Calculated properties

When an O atom (bonded to 2 In and 2 Ga; 3.11 Å from the defect) at an O vacancy holding one H (charge -1; as H on metal; the missing O was bonded to 1 In, 1 Ga and 1 Zn; nearest metals In at 1.7 Å, Ga at 1.8 Å, Ga at 2.7 Å, Ga at 3.1 Å and In at 3.7 Å) in amorphous In-Ga-Zn-O (In:Ga:Zn = 3:2:1) is calculated with HSE06 on r²SCAN geometries (remark: such values missed their lab check; a learned potential made the glass; metals trap two of the electrons, and in HSE06 such forms are almost never as stable as charge +1; includes a lasting rearrangement of the glass), the NQCC C_Q for ¹⁷O is -2.29 MHz.
We ran LAK ΔSCF on r²SCAN geometries on an In atom (neighbours O at 2.20, 2.22, 2.29, 2.31 and 2.38 Å; H at 1.90 Å; nearest metal Ga at 3.31 Å; 1.9 Å from the defect) at an O vacancy holding one H (charge +1; as H on metal; the missing O was bonded to 4 In; nearest metals In at 2.2 Å, In at 2.2 Å, In at 2.4 Å, In at 2.6 Å and In at 3.6 Å) in amorphous InGaO_x (In/Ga = 2/1) (remark: not checked against measurements; a learned potential made the glass; without the cell's charged background, about 0.2 eV higher per unit of positive charge) and found that its In 3d BE shift vs. mean In BE of the defect-free film is 0.58 eV.
We ran PBE0-D3(BJ)//ωB97X-D3(BJ) on the gas-phase ligand exchange GeH3Cl + AlH3 → GeH4 + AlH2Cl (remark: not checked against measurements) and found that its ΔHr(T = 298 K) is -96.8 kJ/mol.
When gaseous ScCl2(OtBu) (name: (tert-butoxo)dichloroscandium) is calculated with ωB97M-V//ωB97X-D3(BJ), the O 2p weight in the hole orbital created by vertical ionization is 53 %, the C 2p weight in the hole orbital created by vertical ionization is 25 %, the Cl 3p weight in the hole orbital created by vertical ionization is 12 %, the H 1s weight in the hole orbital created by vertical ionization is 4 % and the RMS radius of the orbital vacated by vertical ionization is 2.0 Å.
We ran PBEsol on the band of the N-H stretch of weakly hydrogen-bonded NH bonded to two Si (the lower in wavenumber of 2 such; one mode per cell) at the reacting site before the step N-HfCl3* + NH3 → N-HfCl2(NH2)* + HCl (earlier: HfCl4 binds at N-H and loses Cl as HCl) on β-Si3N4(0001) (NH2: 6.0 nm⁻², NH: 6.0 nm⁻²) (cell covering 1.5 square nanometres) (remark: not checked against measurements; rough, from few k-points) and found that its IR intensity per cell summed over both in-plane directions is 350 km/mol.
We ran r²SCAN on r²SCAN+rVV10 geometries on a C atom (in C8H20N2Si; bonded to N and 3 C; C-N 1.49 Å, C-C 1.53 Å) of reacted SiH2(NHtBu)2 (split into C8H20N2Si (on Ir) and 2 × H (on Ir)) on bare Ir(111) (coverage 0.63 per nm²) (remark: other products may be lower) and found that its initial-state Bader charge of C (no core hole) is 0.41 e.
When a (001) superlattice of perovskite BaTiO3 and CaTiO3 (1 and 1 cation planes in turn, stress-free, space group Aem2, pseudocubic axes a ≤ b) is calculated with LDA (remark: not checked against measurements), the polar displacement parallel to a averaged over titanium sites is 0.000 Å, the mean polar displacement Δ_Ti along b is 0.188 Å and the mean polar displacement Δ_Ti along c is 0.000 Å.
When the P_Si–V_Si center in zinc-blende Si0.5Ge0.5 (chemically ordered alloy, total spin moment of 0 μ_B in the +1 charge state and 1 μ_B in the 0 charge state) is calculated with HSE06 (remark: the same atoms are lower as another defect; the spin is unsure; such values missed their lab check), the reorganization energy in charge state +1, from the optimized geometry of charge state 0 is 0.10 eV, the dimensionless Huang–Rhys coupling constant S for the defect relaxing in charge state +1 from its charge 0 geometry is 8.4, the effective phonon energy at charge +1, +1/0 configuration coordinate is 12 meV, the reorganization energy in charge state 0, from the optimized geometry of charge state +1 is 0.11 eV, the dimensionless Huang–Rhys coupling constant S for the defect relaxing in charge state 0 from its charge +1 geometry is 9.4 and the effective phonon energy at charge 0, +1/0 configuration coordinate is 12 meV.
When Mg replacing Ni at a (011) twin boundary in NiSi (MnP-type) (number of solute atoms per unit GB area = 1.51 nm⁻²) is calculated with LAK + Landauer transport (remark: the same calculation in r2SCAN missed its lab check on pure metals' clean boundaries; may not be converged), the segregation-induced change in GB specific resistance is -0.11 fΩ m², the areal resistance is 1.78 fΩ m², the mean electron reflectance is 49.9 % and the Landauer conductance per unit area is 0.2801 ×10¹⁵ S/m².
When the band of the wag of CH2 bonded to C and N (mixed with the twist of CH2 bonded to C and N; 2 modes per cell) at the reacting site after the step O-SiMe3* + SiH2(NEt2)2 → O-SiH2(NEt2)* + SiMe3(NEt2) (earlier: SiMe3(NMe2) binds at O-H and loses NMe2 as HNMe2) on (101)-oriented alpha-cristobalite SiO2 with 4.9 Q3 Si-OH surface sites per nm² (cell covering 1.6 square nanometres) is calculated with r²SCAN+rVV10 (remark: such values missed their lab check in r2SCAN+rVV10; the product may have lower forms), the ν̃_harm of the band's lowest-wavenumber component is 1363 cm⁻¹ and the harmonic vibrational frequency of the band's highest mode is 1374 cm⁻¹.
When the reaction Al(C2H5)3* → Al(C2H5)2* + C2H5* on Al-terminated Al3Ti(110) precovered with 2.9 CH3CH(CH3)O per nm² (1.4 nm² cell) is calculated with harmonic transition-state theory on rev-vdW-DF2 (remark: this method missed its lab check on clean surfaces' barriers; the layer rearranges into a lower form than its reference; any barrier to entering the layer is left out; may be too fast, as any rise to the separated fragments isn't counted), the log10 of the reactive sticking probability at 300 °C, assuming no blocking by the layer is -1.9.
When the point defect Ir_Zn in zinc-blende ZnSe is calculated with HSE06, the shortest Ir–Se separation, defect charge -1 is 2.43 Å and the magnitude of the Ir displacement from its lattice site for defect charge -1 is 0.37 Å.
When a free-standing (100) slab of polar orthorhombic (Pca21) ZrO2 with 6 cation layers (polar c axis, 1×2 surface cell (51 Å²), unpassivated, 1 Mg_Zr + 1 V_O per cell, Mg in the surface cation layer) is calculated with LDA on r²SCAN+rVV10 geometries (remark: the same calculation in r2SCAN+rVV10 missed its lab check; the doped film is only metastable; the doped film is only metastable with the dopants in the middle; includes a rearrangement of a face with the dopants in the middle), the E_seg relative to the middle of the film (negative means favorable) is -1.448 eV per Mg.
We ran HSE06 ΔSCF on r²SCAN geometries on an In atom (with a share of the trapped electrons; neighbours O at 2.19, 2.19, 2.25 and 2.29 Å; nearest metal In at 2.85 Å; 1.97 Å from the defect) at an O vacancy holding one H (charge -1; as H on metal; the missing O was bonded to 2 In and 2 Zn; nearest metals In at 2.0 Å, Zn at 2.0 Å, In at 2.1 Å, Zn at 2.3 Å and Ga at 3.4 Å) in amorphous In-Ga-Zn-O (In:Ga:Zn = 2:1:2) (remark: not checked against measurements; a learned potential made the glass; it may ionize in a larger cell; metals trap two of the electrons, and in HSE06 such forms are almost never as stable as charge +1; without the cell's charged background, about 0.2 eV higher per unit of positive charge) and found that its In 3d BE shift vs. mean In BE of the defect-free film is -0.48 eV.
We ran rev-vdW-DF2 on HCO adsorbed on the MeCp-precovered Ru(0001) surface (1.9 MeCp/nm²) (1.59 nm² of surface per periodic cell) (remark: an adsorbed state may be short-lived) and found that its net QTAIM charge on the adsorbate is -0.51 e, its Δφ on adsorption is 0.01 eV and its highest-frequency harmonic mode of the adsorbate is 2784 cm⁻¹.
We ran rev-vdW-DF2 on an ordered monolayer of the thiol C11H22S (R-SH → RS* + ½ H2, R = undec-10-enyl) on bare Rh(111) (4.6 molecules per nm², 2 per cell) (remark: this kind of calculation missed its lab check; such tilts were far too large) and found that its average tail tilt angle from the surface normal is 36.5 degrees.
When a free-standing 1.08 nm thick (0001) film of Os (P63/mmc) (5 atomic layers, with 7.7 N atoms/nm² adsorbed in an ordered layer on the top face, 300 K, current along [11-20]) is calculated with RPBE on rescaled r²SCAN geometries (remark: not checked against measurements), the ballistic conductance per width G/W at -0.2 eV relative to the Fermi level is 13.7 G₀/nm, the ballistic conductance per width G/W at -0.1 eV relative to the Fermi level is 14.5 G₀/nm, the ballistic conductance per width G/W at +0.1 eV relative to the Fermi level is 15.1 G₀/nm and the ballistic conductance per width G/W at +0.2 eV relative to the Fermi level is 15.1 G₀/nm.
We ran PBEsol on HSE06 geometries on the Ta_Hf–Y_Hf center in ordered Hf0.5Zr0.5O2 (#7) (polar orthorhombic phase, Hf and Zr in alternate (001) planes, charge +1, spin 1/2, about C1 symmetry, nucleus: Ta with 7 O at 1.93 to 2.20 Å, part of the defect, 4.32 Å from the atom with the most spin) (remark: transition-metal guests' couplings missed their lab check; a lower, rearranged state exists; the isotropic part lacks core polarization) and found that its anisotropic hf constant b(¹⁸¹Ta) (defined by A∥ = a + 2b) is 0.48 MHz.
We ran r2SCAN on H interstitial near the interface of a-Al2O3 and the (-201) face of β-phase Ga2O3 (4.2 Å deep in the amorphous Al2O3 measured from interface #2, number of bonds: 1 to O for charge +1 e, 2 to Al for charge -1 e) (remark: one site in one model; one charge is only metastable; the same calculation in HSE06 missed its lab check) and found that its (+1/0) CTL referenced to the VBM of β-Ga2O3 is 5.39 eV.
We ran r²SCAN+rVV10 on the reaction H2O(g) → OH* + H* (dissociative adsorption) at two neighbouring top atoms (bare C and bare C) on otherwise H-passivated 4H-SiC(000-1) (cell cross-section 0.98 nm² parallel to the surface) and found that its d(O–C) at the TS (bond formed) is 3.29 Å, its d(H–C) at the TS (bond formed) is 1.12 Å, its R(O-H) in the transition-state geometry, bond broken is 1.82 Å and its νi(TS), lower bound is 55 cm⁻¹.
We ran DD-PBE0 on F on O's site in amorphous In-Ga oxide (In:Ga = 3:1) (at an O site originally bonded to Ga at 1.91 Å, In at 2.20 Å, In at 2.21 Å, In at 2.33 Å) (remark: a learned potential made the glass; not checked against measurements; one site in one model; includes a lasting rearrangement of the glass) and found that its Fermi level, counted upwards from the conduction band minimum, at which the ion takes two electrons and parts into a neutral O vacancy and a distant ion (charge +1) is 0.70 eV.
We ran r²SCAN+rVV10 on the W/o-Hf0.5Zr0.5O2/W stack in short circuit ((001)-oriented Pca2_1 film, (110)-oriented metal) (8 cation planes, ordered alloy, bcc W strained to fit, abrupt single-domain slab, polarization taken from cubic fluorite, bottom to top, O interstitial sitting between cation planes 1 and 2 from the bottom, one per 79 Å², neutral cell) (remark: not checked against measurements) and found that its added-O formation energy with O2 at 0 K as reference, no corrections is -1.01 eV, its number of electrons donated by the defect to the bottom electrode's own atoms (Bader analysis) is -0.38, its defect-induced change in total Bader electron population of the top electrode's host atoms is -0.15 and its Bader charge of the added O is -1.24 e.
When a C atom (bonded to 3 H and C; one of 3 alike) of intact adsorbed NEt3 on hydroxylated anatase TiO2(001) slab with 4.7 terminally bound OH per nm² of surface (0.78 nm⁻² coverage) is calculated with r²SCAN on r²SCAN+rVV10 geometries (remark: the real surface's full reconstruction is left out; at best metastable, as a reacted form is lower), the initial-state Bader charge of C (no core hole) is 0.03 e, the QTAIM charge of C in the presence of the core hole, including the hole's charge is -1.11 e, the screening electrons gained by the adsorbate with the core hole (Bader count, which overstates charge transfer) is 0.10 and the spread of the C 1s initial-state shifts across like atoms (highest minus lowest) is 0.26 eV.
When the etch step (*Si)2SiBr2 + Cl(g) → (*Si)SiBr2Cl + *Si• (Cl• breaking the Si-Si back bond; once the site has reacted with 1 Br2) on Si(100)-(2×1) slab fully Br-capped at the dimers, one Br per dimer atom (simulation cell with a 1.18 nm² cross-section parallel to the surface) is calculated with r²SCAN+rVV10 (remark: includes the strain of a crowded layer; one ligand starts as a bridge to another atom; other bonds change too), the length of the newly formed Si-Cl bond in the product is 2.06 Å.
When an H atom (neighbours In at 1.83 Å (which has 5 O); nearest O at 2.46 and 2.52 Å) at interstitial H (charge -1; as H on metal; nearest metals In at 1.8 Å, Ga at 2.2 Å, Zn at 2.6 Å, Zn at 2.7 Å and Ga at 2.9 Å) in amorphous In-Ga-Zn-O (In:Ga:Zn = 5:1:6) is calculated with HSE06 on r²SCAN geometries (remark: such values missed their lab check, which had only other elements; a learned potential made the glass; usually not the lowest form at this charge), the ²H C_Q is 0.039 MHz and the quadrupole asymmetry parameter η is 0.25.
We ran harmonic transition-state theory on r²SCAN+rVV10//rev-vdW-DF2 on *Al(C2H5)2F → *Al(C2H5)2 + *F on NiAl(100) (Al-terminated) (remark: the same calculation in rev-vdW-DF2 missed its lab check on barriers) and found that its log10(kf/s⁻¹) at 200 °C is 7.7, its log10(kf/s⁻¹) at 300 °C is 8.7, its log10(kf/s⁻¹) at 400 °C is 9.3, its log₁₀(k_−1/s⁻¹), reverse step, per site with θ = 1 for each reacting adsorbate, T = 300 °C is 7.1 and its log10 of the reactive uptake coefficient per gas-surface collision at T = 300 °C is 0.0.
When the Mg_C–V_C center in C (carbon) (#227) (spin-3/2 defect with charge -1, near-C_2h configuration) is calculated with HSE06 (remark: the ground state is unsure), the total carbon spin population is 2.89 electrons and the total magnesium spin population is 0.11 electrons.
When a Ga atom (bonded to 4 O at 1.82 to 1.88 Å) (the higher in coupling of 2 such) in amorphous GaZnO_x (Ga/Zn = 1/1) (melt-quench model no. 7, without defects) is calculated with r²SCAN with semicore states (remark: such values missed their lab check; a learned potential made the glass), the quadrupole interaction constant C_Q of the ⁷¹Ga nucleus is 27.1 MHz.
When a Ga atom (bonded to 4 O at 1.78 to 1.94 Å) in amorphous InGaO_x (In/Ga = 1/5) (melt-quench model no. 6, without defects) is calculated with LAK on r²SCAN geometries (remark: such values missed their lab check; a learned potential made the glass; the sign means little, as η is near 1), the quadrupole interaction constant C_Q of the ⁷¹Ga nucleus is -17.2 MHz.
When one impact of a neutral 25 eV Xe atom on Mo(110) covered by a half-monolayer O adlayer in threefold hollows, (2×1) periodicity (incident along the normal, on a line that passes 0.97 Å from Mo 0.1 Å below the top and 1.70 Å from Mo at the top, slab at 0 K, at the moment of the greatest force on the projectile) is calculated with r2SCAN (remark: not checked against measurements; one trajectory, not a mean), the potential energy change ΔE_pot from the resting slab and far-off projectile is 11.19 eV.
When the point defect C_i in TiB2 (titanium diboride) (#191) (lowest-energy site, C referenced to CH4 with H2 as by-product) is calculated with RPBE on rescaled r²SCAN geometries (remark: not checked against measurements), the solution energy E_sol excluding zero-point energy is 7.35 eV and the heat of solution with the ZPE correction calculated in r2SCAN is 6.86 eV.
When the reaction SiH2Cl2* → SiH2Cl* + Cl* on Si-terminated MnP-type RhSi(011) (axes b < a < c) precovered with 8.8 Cl per nm² (1.58 nm² of surface per periodic cell) is calculated with rev-vdW-DF2 (remark: not checked against measurements; the layer rearranges into a higher form than its reference, and a lower one may exist; an adsorbed state may be short-lived), the reaction energy at infinite separation of the adsorbed species is -0.07 eV.